Crystal, System, Method, Remark, Bader charge of Cl (ground state) [e], "Bader charge of Cl (with the core hole, counting its charge) [e]", Adsorbate's gain of Bader electrons with the core hole (which overstates the charge transfer), Range of the initial-state Cl 2p3/2 shifts over the like atoms (highest less lowest) [eV]
"dried amorphous SiO2, with strained, exposed Si and 1.4 free OH per nm²", "Cl atom (bonded to Hf; one of 4 alike) of intact adsorbed HfCl4, coverage 0.69 per nm²", r2SCAN on r2SCAN+rVV10 geometries, "one small patch, and a learned potential made the glass; the surface is metastable, as it has a lower form; at best metastable, as a reacted form is lower", -0.62, 0.09, 0.08, 0.13